Relaxed structures from a DFT study of the ligand transfer F* + Al(C2H5)3 → C2H5* + AlF(C2H5)2, which hands C2H5 to a top Hf atom (originally bonded to 5 F and 1 O) on amorphous HfO2 with 6.7 F per nm²

They can include metastable forms and reference structures, such as a clean host or a free molecule. Learned potentials proposed many of the starting structures, and made any amorphous part.

A slab (AlC6F8H21Hf28O55), relaxed in r2SCAN+rVV10 with the first 49 atoms held:
119
Lattice="11.0452 0 0 -0.3012 10.8186 0 0 0 30" pbc="T T F"
H 3.936 6.808 6
O 4.147 7.473 6.655
H 0.503 1.544 7.021
H 2.618 3.776 7.005
O 1.034 0.885 7.479
O 1.971 3.436 7.627
H 6.892 8.544 7.691
O 1.544 9.102 7.87
O 9.528 8.735 8.066
Hf 3.057 7.979 8.209
H 4.377 10.627 8.22
O 2.018 6.307 8.3
O 4.565 9.685 8.312
O 6.901 8.257 8.61
Hf -0.088 9.996 8.559
O 10.165 4.413 8.75
Hf 2.333 1.742 8.914
O 4.261 1.958 8.916
Hf 1.026 4.792 8.981
H 6.879 6.044 8.958
O 9.872 0.572 9.287
O 6.962 5.309 9.578
O 7.571 2.533 9.751
Hf 8.725 8.243 9.782
O 1.72 0.124 9.932
Hf 5.617 9.168 10.042
O 1.548 3.061 10.13
Hf 8.717 4.309 10.109
O 3.958 7.954 10.117
Hf 5.618 2.347 10.356
O 9.403 6.454 10.389
O 10.53 9.066 10.431
O 5.564 0.263 10.567
Hf 8.797 1.012 10.78
O 7.66 9.826 10.836
O 0.983 5.385 10.872
O 5.046 4.194 10.951
O 6.887 7.56 10.973
O 9.74 2.813 11.216
Hf 6.206 5.764 11.69
O 1.466 8.172 11.661
Hf 0.733 10.249 11.7
Hf -0.152 6.857 11.828
Hf 0.517 3.438 11.92
O 7.726 4.499 11.956
O 4.279 2.079 12.061
O 6.846 1.814 12.203
Hf 3.387 7.977 12.179
O 5.192 9.052 12.168
O 9.91 0.195 12.286
O 0.96 1.486 12.342
O 4.227 6.129 12.393
O 2.782 10.168 12.547
O 10.28 5.031 12.591
Hf 5.128 0.286 12.657
Hf 4.045 3.934 12.843
O 9.41 8.114 12.789
Hf 7.371 8.705 12.77
O 2.053 4.07 13.169
O 6.86 6.825 13.434
Hf 7.505 3.245 13.513
O 6.629 10.446 13.585
O 5.815 4.22 13.719
O 0.418 9.886 13.699
O 0.423 6.842 13.9
Hf 10.709 1.065 13.999
O -0.079 3.137 14.225
O 2.982 8.08 14.219
O 8.696 1.748 14.384
O 4.362 0.155 14.55
O 3.788 2.728 14.583
Hf 10.295 5.149 14.581
O 8.33 4.745 14.745
Hf 10.142 8.607 14.743
Hf 2.191 10.077 14.744
O 7.92 8.702 14.862
O 1.528 1.169 15.002
Hf 1.879 3.307 15.12
Hf 7.854 0.11 15.274
O 3.269 5.147 15.339
O 9.617 10.512 15.346
Hf 7.51 6.633 15.355
Hf 1.918 6.829 15.388
O 9.528 6.823 15.584
O 0.823 5.014 15.838
F 5.464 7.113 15.807
O 0.973 8.607 15.834
O 6.38 1.346 15.859
Hf 4.443 1.563 16.02
F 6.693 5.24 16.692
Hf 4.636 5.449 16.746
F 2.975 10.77 16.692
F 2.665 2.628 16.908
F 4.996 3.44 16.908
F 3.143 7.037 17.021
F 7.498 10.224 17.243
F 7.537 7.558 17.306
H 10.55 0.131 17.904
H 10.325 8.42 17.905
H 4.847 8.943 18.082
Al 7.876 8.907 18.408
C 9.808 8.966 18.707
H 5.219 10.549 18.692
C 10.414 10.375 18.819
C 4.227 5.436 18.905
C 5.098 9.501 18.99
H 0.449 10.349 18.985
H 3.165 5.209 19.072
H 4.34 6.485 19.218
H 4.938 3.471 19.529
H 10.273 0.123 19.643
H 6.181 4.711 19.573
H 10.049 8.394 19.613
H 4.22 9.454 19.64
C 6.379 8.978 19.663
C 5.118 4.525 19.753
H 6.196 7.972 20.063
H 6.609 9.591 20.542
H 4.947 4.661 20.825

A slab (AlC6F8H21Hf28O55), relaxed in r2SCAN+rVV10 with the first 49 atoms held:
119
Lattice="11.0452 0 0 -0.3012 10.8186 0 0 0 30" pbc="T T F"
H 3.936 6.808 6
O 4.147 7.473 6.655
H 0.503 1.544 7.021
H 2.618 3.776 7.005
O 1.034 0.885 7.479
O 1.971 3.436 7.627
H 6.892 8.544 7.691
O 1.544 9.102 7.87
O 9.528 8.735 8.066
Hf 3.057 7.979 8.209
H 4.377 10.627 8.22
O 2.018 6.307 8.3
O 4.565 9.685 8.312
O 6.901 8.257 8.61
Hf -0.088 9.996 8.559
O 10.165 4.413 8.75
Hf 2.333 1.742 8.914
O 4.261 1.958 8.916
Hf 1.026 4.792 8.981
H 6.879 6.044 8.958
O 9.872 0.572 9.287
O 6.962 5.309 9.578
O 7.571 2.533 9.751
Hf 8.725 8.243 9.782
O 1.72 0.124 9.932
Hf 5.617 9.168 10.042
O 1.548 3.061 10.13
Hf 8.717 4.309 10.109
O 3.958 7.954 10.117
Hf 5.618 2.347 10.356
O 9.403 6.454 10.389
O 10.53 9.066 10.431
O 5.564 0.263 10.567
Hf 8.797 1.012 10.78
O 7.66 9.826 10.836
O 0.983 5.385 10.872
O 5.046 4.194 10.951
O 6.887 7.56 10.973
O 9.74 2.813 11.216
Hf 6.206 5.764 11.69
O 1.466 8.172 11.661
Hf 0.733 10.249 11.7
Hf -0.152 6.857 11.828
Hf 0.517 3.438 11.92
O 7.726 4.499 11.956
O 4.279 2.079 12.061
O 6.846 1.814 12.203
Hf 3.387 7.977 12.179
O 5.192 9.052 12.168
O 9.962 0.185 12.257
O 0.988 1.5 12.354
O 4.188 6.135 12.375
Hf 5.169 0.311 12.639
O 10.294 5.04 12.597
O 2.786 10.197 12.567
Hf 7.395 8.705 12.737
O 9.403 8.119 12.809
Hf 4.051 3.939 12.851
O 2.067 4.073 13.193
O 6.852 6.837 13.394
O 6.724 10.467 13.495
Hf 7.421 3.177 13.605
O 5.783 4.357 13.688
O 0.422 9.909 13.725
O 0.393 6.863 13.913
Hf 10.76 1.07 13.998
O -0.047 3.16 14.237
O 2.967 8.097 14.22
O 8.825 1.765 14.303
O 4.493 0.113 14.54
Hf 10.289 5.148 14.582
O 3.772 2.698 14.725
O 8.313 4.745 14.738
Hf 2.249 10.097 14.724
Hf 10.144 8.62 14.768
O 7.876 8.693 14.908
O 1.531 1.206 15.057
O 6.497 1.915 15.06
Hf 1.883 3.324 15.14
Hf 7.841 0.194 15.168
Hf 7.5 6.617 15.244
O 3.274 5.189 15.373
Hf 1.898 6.85 15.399
O 9.549 10.52 15.364
O 9.483 6.835 15.616
O 0.811 5.059 15.837
F 5.553 7.231 15.833
O 0.936 8.608 15.846
Hf 4.781 1.517 15.972
F 3.017 10.674 16.551
F 6.47 0.051 16.683
Hf 4.67 5.552 16.731
F 5.098 3.571 16.781
F 6.801 5.511 16.86
F 3.179 7.125 16.989
F 2.255 2.979 17.208
H 0.899 0.329 17.491
F 4.219 1.559 18.032
C 1.222 0.454 18.531
Al 2.552 1.886 18.65
H 2.174 9.486 18.565
C 4.346 5.561 18.888
H 5.956 7.062 18.999
H 0.51 9.173 19.03
H 0.334 0.818 19.07
H 4.331 7.746 19.072
C 1.322 9.904 19.104
H 3.314 5.451 19.228
H 4.916 4.72 19.302
C 4.94 6.894 19.378
H 1.6 9.97 20.16
C 2.688 2.854 20.343
H 1.997 3.708 20.329
H 3.677 3.294 20.498
H 5.022 6.925 20.468
H 1.349 1.492 21.424
C 2.337 1.946 21.535
H 3.051 1.125 21.638
H 2.338 2.49 22.485

A slab (C2F7H11Hf28O55), relaxed in r2SCAN+rVV10 with the first 49 atoms held:
103
Lattice="11.0452 0 0 -0.3012 10.8186 0 0 0 30" pbc="T T F"
H 3.936 6.808 6
O 4.147 7.473 6.655
H 0.503 1.544 7.021
H 2.618 3.776 7.005
O 1.034 0.885 7.479
O 1.971 3.436 7.627
H 6.892 8.544 7.691
O 1.544 9.102 7.87
O 9.528 8.735 8.066
Hf 3.057 7.979 8.209
H 4.377 10.627 8.22
O 2.018 6.307 8.3
O 4.565 9.685 8.312
O 6.901 8.257 8.61
Hf -0.088 9.996 8.559
O 10.165 4.413 8.75
Hf 2.333 1.742 8.914
O 4.261 1.958 8.916
Hf 1.026 4.792 8.981
H 6.879 6.044 8.958
O 9.872 0.572 9.287
O 6.962 5.309 9.578
O 7.571 2.533 9.751
Hf 8.725 8.243 9.782
O 1.72 0.124 9.932
Hf 5.617 9.168 10.042
O 1.548 3.061 10.13
Hf 8.717 4.309 10.109
O 3.958 7.954 10.117
Hf 5.618 2.347 10.356
O 9.403 6.454 10.389
O 10.53 9.066 10.431
O 5.564 0.263 10.567
Hf 8.797 1.012 10.78
O 7.66 9.826 10.836
O 0.983 5.385 10.872
O 5.046 4.194 10.951
O 6.887 7.56 10.973
O 9.74 2.813 11.216
Hf 6.206 5.764 11.69
O 1.466 8.172 11.661
Hf 0.733 10.249 11.7
Hf -0.152 6.857 11.828
Hf 0.517 3.438 11.92
O 7.726 4.499 11.956
O 4.279 2.079 12.061
O 6.846 1.814 12.203
Hf 3.387 7.977 12.179
O 5.192 9.052 12.168
O 9.942 0.186 12.272
O 0.973 1.496 12.355
O 4.181 6.144 12.359
O 10.299 5.04 12.611
O 2.767 10.194 12.584
Hf 5.161 0.323 12.651
Hf 7.389 8.705 12.744
Hf 4.037 3.961 12.816
O 9.404 8.115 12.821
O 2.05 4.089 13.186
O 6.85 6.841 13.396
O 6.705 10.458 13.514
Hf 7.39 3.178 13.609
O 5.776 4.395 13.661
O 0.411 9.893 13.732
O 0.402 6.853 13.933
Hf 10.736 1.062 14.002
O 2.976 8.085 14.229
O 8.8 1.778 14.344
O -0.042 3.143 14.257
O 3.797 2.721 14.539
O 4.447 0.104 14.553
Hf 10.302 5.13 14.597
O 8.316 4.738 14.744
Hf 10.127 8.613 14.773
Hf 2.224 10.103 14.758
O 7.868 8.674 14.92
O 1.537 1.174 15.033
O 6.404 1.9 14.973
Hf 1.919 3.303 15.13
Hf 7.79 0.225 15.185
Hf 7.495 6.605 15.248
O 3.306 5.155 15.357
Hf 1.917 6.847 15.402
O 9.518 10.516 15.363
O 9.486 6.822 15.626
Hf 4.633 1.598 15.908
O 0.849 5.022 15.85
F 5.537 7.182 15.852
O 0.96 8.608 15.863
F 3.357 0.018 16.646
F 6.449 0.167 16.732
Hf 4.671 5.469 16.73
F 5.231 3.494 16.791
F 2.874 2.64 16.871
F 6.805 5.511 16.897
F 3.205 7.064 17.011
C 4.099 5.281 18.843
H 3.007 5.194 18.911
H 4.447 3.192 19.329
H 4.326 6.272 19.267
H 5.87 4.202 19.544
C 4.782 4.179 19.653
H 4.564 4.259 20.723
